r2SCANh predicts that strontium phosphide [P$\bar{3}$m1] has a theoretical band-gap energy of 2.02 eV.
r²SCAN predicts that Ti$_2$Ni$_5$Pt [C2/m] has a theoretical band-gap energy of 0.00 eV.
GGA-PBE gives RbPbLuF$_6$ [Cmc2$_1$] a theoretical band-gap energy of 5.37 eV.
HSE gives As2Te3 [P21/c] a theoretical band-gap energy of 1.10 eV. In experiments on As2Te3 (P21/c), the band gap is 1.0 eV.